DFT results

crystal, symmetry, system, functional, remark, result
SrCuGe, "I41md, tetragonal", "(110) surface plane, 7.6 Å thin film", r2SCAN, -, density of states within about 0.2 eV of the Fermi energy 0.634 states/eV per atom
MgYPdAu, -, "(110)-oriented film, ca. 12 Å thick, outermost gold exchanged for copper", vdW-DF3-opt2, -, density of states within about 0.2 eV of the Fermi energy 0.600 states/eV per atom
Ba3Sr5Ti8O24, "P4/mmm, tetragonal", "neutral Ti-on-Sr antisite defect (site 2 of 4), 40-atom supercell, referenced to the pure elements", MACE-MPA-0 (machine-learned potential), doubtful: the cell's symmetry or starting geometry may have kept it from a lower structure, E_form 4.26 eV
CsKUBr6, "F-43m, cubic", -, HSE06, doubtful, theoretical band gap 0.00 eV
LiCaSb, "Pnma, orthorhombic", "(001) surface plane, 8.2 Å thin film", PET-MAD-S 1.6 (machine-learned potential), -, γ_surf 0.77 J/m2
LaAlGe2, "P-3m1, trigonal", -, SevenNet-0 (machine-learned potential), -, C44 9.01 GPa; isotropic Poisson ratio (VRH) 0.425; polycrystalline longitudinal elastic wave velocity vl 3.653 km s⁻¹; vt (polycrystal) 1.321 km s⁻¹; θD from elastic constants 156.5 K
SiSSe, "P21/c, monoclinic", "2D form, number of layers: 2", HSE06+D3, -, cleaving energy 0.16 J/m2
CaRuCoSi2, "I-4m2, tetragonal", "Co-site Ni, sublattice concentration 1/5", r²SCAN-L, -, density of states within about 0.4 eV of the Fermi energy 0.471 states/eV per atom
NbNiAl2, "P4/mmm, tetragonal", "Al-site Si, sublattice concentration 1/16", HSE06, -, density of states within about 0.4 eV of the Fermi energy 0.277 states/eV per atom
wurtzite boron phosphide, "P63mc, hexagonal", "B-site Pt, sublattice concentration 1/36", r²SCAN+D3(BJ)-ATM, doubtful, substitution energy E_sub 3.37 eV
Y3Pd3Ag2, "P63/mcm, hexagonal", -, PET-OMAD-S (machine-learned potential), without LO-TO splitting, maximum zone-center phonon frequency (no LO-TO splitting) 179 1/cm
ZrVSb, -, "(100) film, about 8 Å thick (on the ordered crystal's own axes), with As for the outermost Sb", PBEsol, -, density of states within about 0.2 eV of the Fermi energy 0.728 states/eV per atom; electron spin polarization in an energy window around EF 9.89 %; largest local magnetic moment (spin contribution) 0.427 μ_B